Computed values

Formula; Symmetry; Method; Volume [Å³ per atom]
orthorhombic LaCo2Ga5; Immm, orthorhombic; DFT-PBEsol; 16.4